Q: What does r²SCAN with HSE06 band edges give for Mn on Zr's site in monoclinic ZrO2 in P21/c (remark: less sure for a partly filled d or f shell; a charge may not be stable; the host's gap may be too narrow; this method missed its lab check)?
A: The transition level above valence band (+1/0) is 0.70 eV and the transition level below conduction band (+1/0) is 4.51 eV.

Q: What does DD-r²SCAN give for a Ga monovacancy in monoclinic Ga2O3 (Ga site type: 4 × O at mean 1.84 Å, spin polarization 2 μB at q = -1 and 1 μB at q = -2, metastable minimum used for q = -1) (remark: one charge is never the lowest (negative U))?
A: The transition level above valence band (-1/-2) is 2.32 eV and the transition level below conduction band (-1/-2) is 3.22 eV.

Task: estimate the dielectric-dependent range-separated hybrid r²SCAN result for a vacancy of Mo beside an adatom of H in free-standing monolayer 2H-MoS2 (remark: such values missed their lab check).
Answer: transition level above valence band (-1/-2) 2.59 eV, transition level below conduction band (-1/-2) 0.16 eV and transition level relative to the vacuum level (-1/-2) -4.07 eV

Q: What does DD-RSH-CAM give for Ni substituting for Sn in cassiterite (SnO2) (remark: less sure for a partly filled d or f shell; the host's gap may be too wide; this method missed its lab check)?
A: The transition level above valence band (+2/+1) is 1.25 eV, the transition level below conduction band (+2/+1) is 2.89 eV, the transition level above valence band (+1/-1) is 1.62 eV, the transition level below conduction band (+1/-1) is 2.52 eV, the transition level above valence band (-1/-2) is 2.76 eV and the transition level below conduction band (-1/-2) is 1.38 eV.